DFT results

compound & space group & method & remark & elastic constant C44 [GPa] & Poisson's ratio (Hill average) & Vickers hardness (empirical estimate) [GPa] & longitudinal speed of sound in a polycrystal [km/s] & transverse speed of sound in a polycrystal [km/s] & elastic Debye temperature [K] \\
\hline
Al₂GaIn₂Sb₅ & R3m, No. 160 & DFT-PBE & doubtful & 21.52 & 0.279 & 3.331 & 3.836 & 2.123 & 220.3 \\